1. ZrHf5N5 (C2/m), V_N^{0} (site 1 of 3), 33-atom supercell, referenced to the pure elements: vdW-DF2 (remark: doubtful: it includes the strain energy of another functional's geometry) defect formation enthalpy ΔHf 3.8 eV
2. Sn2Rh2Sr (P4/nmm), V_Rh^{0} (5-fold site), 30-atom supercell, referenced to the pure elements: PET-OMat-S (machine-learned potential) defect formation enthalpy ΔHf 1.1 eV
3. AgHg2InSe2S2 (Fmm2): DFT-PBEsol average volume per atom 26 Å^3/atom
4. Zn2Cd4S3Te3 (Cm): DFT-r2SCAN calculated bandgap 0.6 eV
5. (001) NiSbO2 surface (C2221), 9.8 Å thin film: DFT-PBEsol magnetization M 0.2 μB/atom
6. (110) CuAu5 surface (P4/mmm), 6.1 Å thin film: DFT-HSE06 (remark: doubtful: it includes the strain energy of another functional's geometry) surface energy per unit area 1.0 J/m²
7. Li2Na2Cs4Te3Se (Fmm2): DFT-PBEsol conduction-band effective mass 0.23 m_0
8. tungsten trioxide (P-421m): DD-RSH-CAM calculated largest Eg near the Fermi energy 3.350 eV, calculated energy separation between the highest filled and lowest empty states 3.350 eV; vs measured: WO3 (P21/c): band gap 2.7 eV
9. Al3Ga2Sb5 (I-4m2), Sb_i^{0}, 30-atom supercell, referenced to the pure elements: MACE-MPA-0 (machine-learned potential) defect formation enthalpy ΔHf 2.6 eV
10. TiZrMg2, (110) surface slab, thickness ≈ 8 Å, Li substituted for the outermost Mg: DFT-HSE06 magnetization M 0.4 μB/atom
11. Ti2Si (P-62m): WC electronic density of states near the Fermi level (within about 0.4 eV) 0.738 states/eV per atom
12. V2Rh3 (Immm), (110) surface, 8.6 Å film: DFT-r2SCAN electronic density of states near the Fermi level (within about 0.2 eV) 1.107 states/eV per atom
13. SnZn4Ag3Sr2 (P-4m2), V_Sr^{0}, cell size N_atoms = 30: HISS electronic density of states near the Fermi level (within about 0.4 eV) 0.332 states/eV per atom
14. WV6Ge (Amm2): SCAN electronic density of states near the Fermi level (within about 0.4 eV) 0.971 states/eV per atom
15. (11-20) PbHgSr surface (P63mc), 5.0 Å thin film: DFT-HSE06 calculated min. direct gap 0.460 eV
16. Al2AuAgSc2 (P3): optB88-vdW electronic density of states near the Fermi level (within about 0.4 eV) 0.427 states/eV per atom
17. Zn2SiF8 (C2/m): DFT-r2SCAN average volume per atom 11 Å^3/atom
18. RuBaSbO6 (P312), Cu_i^{0}, cell size N_atoms = 27: WC net spin magnetisation per cell 8 Bohr magnetons, maximum spin magnetic moment on a single atom 1.543 Bohr magnetons
19. AlBa2Te4 (P21/m), V_Ba^{0} (8-fold site), 28-atom supercell, referenced to the pure elements: DFT-r2SCAN (remark: doubtful: the k-mesh, or the interpolation on it, may be too coarse) defect formation enthalpy ΔHf 6.0 eV
20. SbVS4 (P2/m), isolated sheet, 1 ML: DFT (LDA) (remark: doubtful) electronic density of states near the Fermi level (within about 0.2 eV) 0.346 states/eV per atom
21. Cu2In2Sb (C2/m): DFT (LDA) electronic density of states near the Fermi level (within about 0.4 eV) 0.390 states/eV per atom
22. germanium disulfide (P42/nmc), Pb_Ge, 1-in-18 replacement: HSE06+D3(BJ) calculated largest Eg near the Fermi energy 1.918 eV, calculated energy separation between the highest filled and lowest empty states 1.918 eV; vs measured: undoped GeS2 (amorphous): optical gap 3.07 eV (298 K, Tauc gap)
23. (100) Rh2YB2C surface (I4/mmm), 3.7 Å thin film: DFT-r2SCAN average distance from each atom to its closest neighbor 1.833 Å, geometric slab thickness excluding atomic radii 1.922 Å, minimum distance between any two atoms 1.478 Å
24. Au2Rh7La3 (C2/m), V_Au^{0}, cell size N_atoms = 36: HISS electronic density of states near the Fermi level (within about 0.4 eV) 0.470 states/eV per atom